DFT results

SiO2: α-quartz with 2 N and 1 O added, structure 858e27; r2SCAN; energy from the start -1.62 eV
NiAs-type ScTe in P63/mmc, (10-12) surface plane; r²SCAN+rVV10; work function 3.23 eV
crystal of GeO2 with gallium doping of 10^15.1 per cm³, thermally annealed at 950 °C following 950 °C growth at anion share 0.9 under hydrogen at 10^0 bar; our DFT code (r²SCAN) (remark: hydrogen from H2 or its compound with the anion, whichever gives it the lower chemical potential); Fermi level at 300 K 0.269 eV; acceptor level 0.112 eV; supersaturation -2.04 eV
Al with 0.3% Ca, 46 nm grains and Σ5(310) boundaries; PBE; segregation energy -1.51 eV
KGaI2 in Cmcm; r²SCAN+rVV10; calculated band gap 2.24 eV
LiGe2N3 in Cmc21; r2SCAN; density 4.86 g/cm³; energy above competing phases -133 meV/atom; cohesive energy 4.40 eV/atom
0.7 µm of AlGaAs2, doped to 5e15 cm⁻³; VASP (mBJ) (remark: an upper limit); log10 of the tunnelling current at breakdown -20 A/cm²
CdI in C2/m; r²SCAN+D4; calculated excess of a free layer's least direct gap over its band gap 0.23 eV; depth of a free layer's highest filled level below the vacuum's 5.59 eV; step in the vacuum level across a free layer 0.00 eV; calculated excess of a free layer's band gap over the crystal's 0.36 eV; net moment of a free layer 0 μB per nm²